{"compound": "phosphorus migrating along Si⁰-Si²⁺-O (entry 30, with 2.35 Å Si-Si bond and 138° Si-O-Si angle) at the model E interface between (110) silicon and SiO2", "method": "PET-MAD (a learned potential)", "formation energy referenced to the atom in crystalline Si [eV]": 2.70, "total-energy change for the migration step [eV]": 0.106}
{"compound": "Sn for Si in plane 4 (site 2, with 4 Si as neighbours) at a contact of amorphous Ti0.50Si0.50 on Si, sample 11", "method": "a tunnelling model on r2SCAN (VASP, unrelaxed)", "decimal logarithm of the specific contact resistivity in ohm cm²": -9.22}
{"compound": "Sb_Si defect coordinated to 3 Ti and 3 Si at site 4 in plane 2 of Si/a-Ti0.50Si0.50 junction sample 14", "method": "HSE06 with spin–orbit coupling", "segregation energy relative to the bulk [eV]": -0.704, "change in electron Schottky barrier height [eV]": -0.154}
{"compound": "Sb substituting for Ge in plane 1 at the interface of amorphous Ti0.62(Si,Ge)0.38 on Si0.5Ge0.5 (site 2, with 1 Ti, 1 Ge and 2 Si neighbors, sample 2)", "method": "PET-MAD (a learned potential, unrelaxed)", "segregation energy relative to the bulk [eV]": -0.742}
{"compound": "oxygen adlayer on an Os(0001) slab at +4% strain with the second metal layer replaced by Ir", "method": "the mean of r2SCAN and BEEF-vdW", "oxygen adsorption energy (θ = 1/4 ML) [eV]": -2.98, "O adsorption energy (θ = 1/4 → 1/2 ML) [eV]": -2.39, "adsorption energy E_ads of the O added between 1/2 and 1 ML [eV]": -1.80, "ΔWF at 1/4 ML coverage [eV]": -0.01, "frequency of the oxygen vibration normal to the surface at 1/4 ML coverage [cm^-1]": 459, "ΔE_swap of the top two layers with O adsorbed [eV/atom]": 0.026}
{"compound": "H2FSi-OCF3 (COF2 elimination)", "method": "OrbMol (a learned potential, on PBE0 structures)", "ΔE‡ [eV]": 1.287, "energy of reaction [eV]": -0.075}
{"compound": "oxygen on a monolayer of Al on Pt on Al(111) at +5% strain", "method": "HSE06 (our DFT code)", "oxygen adsorption energy (θ = 1/4 ML) [eV]": -4.84, "O adsorption energy (θ = 1/4 → 1/2 ML) [eV]": -4.71, "adsorption energy E_ads of the O added between 1/2 and 1 ML [eV]": -5.67, "ΔWF at 1/4 ML coverage [eV]": 0.23}
{"compound": "As dopant occupying Si site 1 in layer 1 of an amorphous Ti0.50(Si,Ge)0.50 contact to Si0.5Ge0.5 (3 Ge and 1 Si nearest neighbors, sample 15)", "method": "r2SCAN (our DFT code, on VASP's structure)", "segregation energy relative to the bulk [eV]": -0.864, "change in electron Schottky barrier height [eV]": -0.407}